[HSE06-D3(BJ)//r2SCAN+rVV10] hydroxylated m-ZrO2(-111) with 4.5 bridging OH/nm², reaction O-H* + Hf(NEtMe)4 → O-Hf(NEtMe)3* + HNEtMe (Hf(NEtMe)4 = tetrakis(ethylmethylamido)hafnium), 1.33 nm² supercell (remark: not checked against measurements): reaction energy before product desorption, relative to the separated reactants = -4.97 eV, reaction energy including product desorption, relative to the separated reactants = -3.52 eV, E_des of the gaseous product = 1.45 eV
[RPBE-D3(0) on r2SCAN+rVV10 geometries] one H2 molecule on free-standing graphene with a 21.8° tilt boundary of pentagons and heptagons (remark: r2SCAN+rVV10 missed its lab check on the few such cases measured): E(physisorbed system) − E(clean surface) − E(free adsorbate) = -0.061 eV